Computed values

Q: What does RPBE give for Ga segregated at the Σ7 (321)[-111] symmetric tilt grain boundary in fcc Al (one segregated atom for every 1.19 nm² of boundary) (remark: the same calculation in r2SCAN missed its lab check)?
A: The segregation energy at the most stable site, relative to a substitutional site in bulk Al (negative = favorable segregation) is -0.19 eV.